Formula	System	Functional	Remark	Quadrupole coupling C_Q of ¹⁷O [MHz]
amorphous InGaZnO4 generated with a cooling rate of 3 K/ps	O atom (bonded to 2 In, 1 Ga and 1 Zn; 2.85 Å from the defect) at an O vacancy holding two H (charge 0; as two H on metals; the missing O was bonded to 2 In and 1 Ga; nearest metals Ga at 1.9 Å, In at 2.0 Å, In at 2.5 Å, Zn at 3.1 Å and Ga at 3.4 Å)	LAK on r²SCAN geometries	such values missed their lab check; a learned potential made the glass	4.05